Simulation summary

PBEsol run on InP: the InP(110) surface with 2 O, 1 Si and 2 H added, structure 5cbb3e finished: energy relative to the initial configuration = -2.80 eV
PBEsol run on HfO2: polar orthorhombic HfO2 with 3 Si and 1 H added, and 3 Hf removed, in charge state −1, structure bd13cf finished: energy relative to the initial configuration = -1.78 eV
PBEsol run on BN: monolayer hexagonal BN with 1 C and 1 O added, and 3 B removed, structure 621415 finished: energy relative to the initial configuration = 0.30 eV
PBEsol run on SiC: 4H-SiC with 2 Al and 1 C added, and 3 Si removed, in charge state −2, structure fa9a1e finished: energy relative to the initial configuration = 0.01 eV
PBEsol run on MgO: MgO with 1 C, 2 O, 1 Ti and 1 H added, and 1 Mg removed, in charge state +1, structure ba177f finished: energy relative to the initial configuration = -10.36 eV
r2SCAN run on Si: silicon with 1 B and 1 F added, and 3 Si removed, in charge state −1, structure 3bc032 finished: energy relative to the initial configuration = -0.03 eV
PBEsol run on Al2O3: the α-Al2O3(0001) surface with 2 F and 2 H added, structure ed6f06 finished: energy relative to the initial configuration = 0.98 eV
PBEsol run on MoSe2: monolayer MoSe2 with 1 F, 1 Mo and 1 O added, and 1 Se removed, structure da97a2 finished: energy relative to the initial configuration = -0.35 eV
PBEsol run on AlN: AlN with 5 N added, in charge state +2, structure 314644 finished: energy relative to the initial configuration = 0.65 eV
PBEsol run on Ru: the Ru(0001) surface with 1 Cu, 1 O and 1 H added, structure 76e4b6 finished: energy relative to the initial configuration = -2.20 eV
PBEsol run on SiO2: α-quartz with 2 H added, in charge state +2, structure be6b8f finished: energy relative to the initial configuration = -0.29 eV
PBEsol run on GaN: GaN with 1 In, 2 N and 1 Si added, and 2 Ga removed, in charge state +1, structure f5cd1e finished: energy relative to the initial configuration = -0.49 eV
r2SCAN run on ZrO2: monoclinic ZrO2 with 1 N and 3 H added, and 2 O removed, in charge state +2, structure 2f5448 finished: energy relative to the initial configuration = -0.60 eV
PBEsol run on WS2: monolayer WS2 with 3 S removed, structure 6111a3 finished: energy relative to the initial configuration = -0.44 eV
PBEsol run on C: diamond with 3 C removed, in charge state −1, structure 3556ab finished: energy relative to the initial configuration = -1.66 eV
PBEsol run on InAs: the InAs(110) surface with 1 O and 1 Si added, structure 4aa29c finished: energy relative to the initial configuration = -0.76 eV
r2SCAN run on In2O3: In2O3 with 2 Sn added and 3 In removed, in charge state −1, structure fdb4d9 finished: energy relative to the initial configuration = -0.45 eV
PBEsol run on MoS2: monolayer MoS2 with 1 Mo, 1 O and 2 H added, structure 1a5fab finished: energy relative to the initial configuration = -0.87 eV